- Ti2PtPdSi4 (Pm): r2SCAN shortest Pd–X distance (X in the first shell) 2.426 Å, longest Pd–neighbour distance in the first coordination sphere 2.786 Å
- AlHfP2Tl (P-4m2): PBEsol density 6.375 g cm⁻³, average nearest-neighbor distance ⟨d_NN⟩ 2.627 Å, unit-cell parameter a 4.042 Å, c lattice constant 7.522 Å, mean distance d_avg of the 4 nearest atoms from the P site 2.530 Å
- Nb2O5 (Pmm2): r2SCAN computed bandgap energy 1.78 eV; vs expt.: Nb2O5 (amorphous): band gap 3.4 eV
- Br5ClIn6 (C2/m): SevenNet-l3i5 (machine-learned potential) lowest zone-center optical phonon frequency (negative if imaginary) -47.13 1/cm
- CdSb2Zn2 (P-3m1): LAK computed bandgap energy 0.00 eV
- Cr9GaGeSi (Pmm2): PBE unit-cell parameter a 4.561 Å, cell length b 4.561 Å, c lattice constant 13.69 Å
- AlAsInSb (Pmm2), (001) in-plane biaxial strain of +1%, no out-of-plane cell relaxation: PBE (remark: doubtful: the gap is so narrow that the bands may be crossed or inverted) computed bandgap energy 0.03 eV
- AsBr4Cu (C2/m): MACE-MPA-0+D3(BJ) (machine-learned potential) lowest zone-center optical phonon frequency (negative if imaginary) -46.22 1/cm
- Ge2HfTa (P4/mmm): MACE-MPA-0 (machine-learned potential) lowest zone-center optical phonon frequency (negative if imaginary) 30.92 1/cm
- F5Li2OSb (P3_1), (0001) in-plane biaxial strain of +1.6%, no out-of-plane cell relaxation: PBE average nearest-neighbor distance ⟨d_NN⟩ 1.938 Å, shortest O–X distance (X in the first shell) 1.857 Å, longest O–neighbour distance in the first coordination sphere 1.910 Å
- ordered Ga0.5Al0.5P (P3m1), at a pressure of 2 GPa: r2SCAN unit-cell parameter a 3.823 Å, c lattice constant 12.60 Å, density 3.304 g cm⁻³, average nearest-neighbor distance ⟨d_NN⟩ 2.346 Å, shortest Al–X distance (X in the first shell) 2.345 Å, longest Al–neighbour distance in the first coordination sphere 2.359 Å
- Cl3CsPb (I4/mcm), lattice parameters set to CsPbBr3 values: HSE06@PBE computed lowest direct band-gap energy E_dir 3.277 eV
- Al4CuRu (P4/mmm): PET-OMAD-S (machine-learned potential) (remark: without LO-TO splitting) highest phonon wavenumber at q = 0 (without LO–TO splitting) 392 1/cm
- CaO6SrZr2 (P4/mmm): r2SCAN average volume per atom 14.1 Å^3/atom
- CaClF (P4/nmm), -0.75% equibiaxial strain in (001): optB88-vdW strain-induced change in total energy 0.531 meV per atom, average in-plane normal stress (+ tensile, − compressive) -0.638 GPa
- Cl3CuLi2 (P-3m1): PBEsol formation enthalpy -1.34 eV per atom
- SSe2Te3Zn6 (P3m1): r2SCAN electron effective mass m* 0.14 m_e
- Ga3ScO6 (Cm), -2.4% biaxial strain in the (001) plane: MACE-MPA-0 (machine-learned potential) average volume per atom 11.2 Å^3/atom
- Ni2GaBi (Pmc21): PBEsol average volume per atom 15.9 Å^3/atom
- CuAgIn5Sn (P4mm), at 1 GPa: r2SCAN (remark: doubtful) DOS within ~0.2 eV of E_F 0.331 states/eV per atom
- O6Si2Sn (C222), -2.4% uniaxial deformation along [010]: HSE06@PBE computed bandgap energy 5.17 eV
- InGaAlSb3 (P3m1): PBE formation enthalpy -0.13 eV per atom
- BMgNaO3 (C2/c), +1% [100] uniaxial strain, lateral dimensions fixed: HSE06@PBE computed bandgap energy 5.32 eV
- CoNiSi4 (P4/mmm), (001) in-plane biaxial strain of -3.6%, no out-of-plane cell relaxation: GFN1-xTB (tight binding) strain-induced change in total energy 34.85 meV per atom, average in-plane normal stress (+ tensile, − compressive) -12.36 GPa